First-principles data

According to LC-ωPBE-D3(BJ)/SMD//B3LYP-D4, the SiON wet-etch step in which HF2⁻ cleaves the Si-O bond of the model cluster SiF3-OSi(NH2)3 in water (microsolvated by 3 extra waters, 1 mol/L etchant, associative route) (remark: this method missed its lab check) has a Gibbs energy of the seventh transition state relative to the separated reactants (Si-O breaks, 25 °C) of -3.7 kJ/mol and a ΔG of the product complex vs. separated reactants (25 °C) of -53.1 kJ/mol.